Computed values

formula, space group, case, method, remark, net moment [μB per atom]
SnMn2Sr2O8, C2/m, "(110) surface, film 15.5 angstroms in thickness", DFT (r2SCAN), -, 0.46
MoCs2OF5, I4mm, -, DFT (r2SCAN), -, 0.11
Ruddlesden-Popper Fe2Sr3O6, -, "(101) surface, film 7.5 angstroms in thickness", hybrid DFT (HSE06), not the ground state, 0.91
IrMn2O4, Cmmm, -, AM05, -, 1.27
ErCsS2, R-3m, -, hybrid DFT (HSE06), -, 0.75
GdGa2, P6/mmm, "(11-20) surface, 8.4 Å film", DFT (LDA), -, 2.39
Np3ThO4Se4, I4mm, -, DFT (r2SCAN), -, 0.75
OsCrKO6, P312, "(11-20) surface, film 7.6 angstroms in thickness", DFT (r2SCAN), not the ground state, 0.11